Calculations on RuNiCu (I4mm) (+0.5% uniaxial strain along [100]) with PBE yield an electronic DOS in a window of about ±0.2 eV centered on the Fermi energy of 1.283 states/eV per atom, an average electron speed at the Fermi level of 2.731 10⁵ m/s, a strain energy of 0.205 meV atom⁻¹ and a uniaxial stress σ (positive in tension) of 0.916 GPa.
Calculations on Si3CSn2 (P3m1) (+4.5% biaxial strain in the (0001) plane, other dimensions held) with SCAN (remark: doubtful: the average over energy may be far from the value at the Fermi level itself, and can even change the other way) yield an electronic DOS in a window of about ±0.2 eV centered on the Fermi energy of 0.081 states/eV per atom.
Calculations on Pd4Sn2Si3 (Amm2) with PBE yield an electronic DOS in a window of about ±0.2 eV centered on the Fermi energy of 0.442 states/eV per atom.
Calculations on Au3Ag3Sn2 (Amm2) with vdW-DF-cx (remark: doubtful) yield an electronic DOS in a window of about ±0.2 eV centered on the Fermi energy of 0.308 states/eV per atom.
Calculations on Cu2NbBiO6 (R-3) with PBE yield an electronic DOS in a window of about ±0.2 eV centered on the Fermi energy of 0.646 states/eV per atom, a spin polarization P close to the Fermi level of -87.83 % and a maximum atom-resolved spin moment of 0.524 Bohr magnetons.
Calculations on TeMoO6 (P4/mmm) (under an applied pressure of 5 GPa) with PBE+U (remark: doubtful) yield an electronic DOS in a window of about ±0.2 eV centered on the Fermi energy of 0.042 states/eV per atom.
With LAK, we obtain for simple cubic Bi (Pm-3m) an electronic DOS in a window of about ±0.2 eV centered on the Fermi energy of 0.501 states/eV per atom and an average electron speed at the Fermi level of 18.16 10⁵ m/s.
Calculations on NiAgCu2 (P2) ((001) biaxial strain, ε = +3%) with r2SCAN yield an electronic DOS in a window of about ±0.2 eV centered on the Fermi energy of 0.501 states/eV per atom.